When Mg3CdS4 [P-43m] is calculated with HSE06+BSE, the n_BSE(589 nm) is 2.316.

We ran PET-OMAD-S+D3(BJ) (machine-learned potential) on Cd4SeS2Te [Cm] and found that its speed of sound (shear waves, polycrystal) is 1.592 km s⁻¹ and its Debye temperature from elastic constants is 178.7 K.

When CsLiTiF6 [P312] is calculated with r2SCAN meta-GGA, the formation enthalpy is -3.5 eV atom⁻¹.

We ran HISS+SOC on AgAuS2 [P21/c] and found that its theoretical width of the largest electronic gap close to E_F is 1.238 eV and its theoretical HOMO-LUMO gap is 1.238 eV.

When the point defect C_N (site 3 of 5) in yttrium scandium nitride YSc7N8 [P4/mmm] (doped with 12.5% carbon) is calculated with PBE0 (remark: doubtful), the net μ_spin per cell is 0.250 Bohr magnetons and the largest single-site spin moment (m_max) is 0.185 Bohr magnetons.

When the potassium rubidium gold bromide KRb5Au2Br4 [C2/m] is calculated with MACE-MPA-0 (machine-learned potential), the volume is 42 Å³ per atom.

We ran optB88-vdW on the neutral point defect V_Sn in Au-Cu-Sn compound AuCu4Sn [F-43m] (simulation box of 24 atoms) and found that its electronic density of states near the Fermi level (within about 0.4 eV) is 0.354 states/eV per atom.

When CrGeO4 [I4_1md] is calculated with DFT (PBEsol), the softest optical mode frequency at q = 0 (negative if unstable) is 158.8 cm-1.

When Hf substituting for Au in purple plague (AuAl2) [Fm-3m] (1 in 16) is calculated with r2SCAN meta-GGA (remark: doubtful), the electronic density of states near the Fermi level (within about 0.4 eV) is 0.298 states/eV per atom.

When the barium titanium tantalum oxide Ba2TiTaO6 [Fm-3m] is calculated with r2SCAN meta-GGA, the cell parameter a is 8.099 angstrom.

We ran DFT (PBEsol) on the Zr-Ti-Pd compound ZrTiPd [I4mm] and found that its electronic density of states near the Fermi level (within about 0.4 eV) is 0.788 states/eV per atom.

We ran r2SCAN meta-GGA on the (1 1 0) face of Ta-Fe-Al compound TaFe4Al3 [P4/mmm] (film 10.3 angstroms in thickness) (remark: doubtful) and found that its specific surface energy is 1.8 J/m^2.

When tetragonal BaWO4 is calculated with HSE06 hybrid DFT, the theoretical width of the largest electronic gap close to E_F is 6.418 eV and the theoretical HOMO-LUMO gap is 6.418 eV.

When Pt2Co4NiIr3Al10 [Cm] is calculated with DFT (PBEsol), the volume is 13 Å³ per atom.

We ran PET-MAD-S 1.6 (machine-learned potential) on Ba substituting for La (next to 4 Pd and 8 Si) in La2PdSi3 [Fmmm] (1 in 8) and found that its energy of substitution is 1.0 eV.

We ran r2SCAN meta-GGA on the silver chromium telluride AgCrTe2 [R-3m] and found that its cell parameter a is 4.037 angstrom, its cell parameter along the c axis is 24.52 angstrom, its ρ_calc is 5.976 g/cm³, its nearest-neighbor distance averaged over all atoms is 2.666 angstrom and its minimum atomic pair distance r_min is 2.641 angstrom.